DFT results

Crystal & System & Method & Remark & Result \\
\hline
wurtzite GaN & stress-free & r2SCAN+rVV10 & - & mean Bader net atomic charge on gallium 1.67 e; mean Bader net atomic charge on nitrogen -1.67 e \\
cerium-doped HfO$_2$, monoclinic P21/c polymorph, 6.25% cation-site doping & clamped to the polar phase's (001) plane at 0% biaxial strain, in its own lowest orientation, one quasi-random Hf30Ce2O64 cell & r2SCAN+rVV10 & not checked against measurements & ε$_r$^S (static, mean) 18.2; ε$_⊥$ at constant strain (long axis ∥ film normal, twofold axis in the film plane) 15.5; one third of the trace of the optical dielectric tensor 4.74; ε$_{min}$^S (static, smallest principal value) 15.2; middle eigenvalue of the static dielectric tensor at fixed strain 19.3; largest eigenvalue of the static dielectric tensor at fixed strain 20.2 \\
gaseous GeH(NMe2)2 & name: bis(dimethylamido)hydridogermanium & B2GP-PLYP-D3(BJ)//ωB97X-D3(BJ) & not checked against measurements & IE_v 6.53 eV; adiabatic ionisation energy 5.74 eV; EA_vert 0.69 eV; adiabatic electron affinity (AEA) 1.58 eV; vertical detachment energy (VDE) of the anion 2.56 eV \\
the gas-phase ion-pair formation e⁻ + Rh(NH2)(OAc)2 → Rh(OAc)2⁺ + NH2⁻ + e⁻ & - & ωB97M-V//ωB97X-D3(BJ) & not checked against measurements; a ground state's spin is unsure & thermochemical threshold at 0 K 9.73 eV \\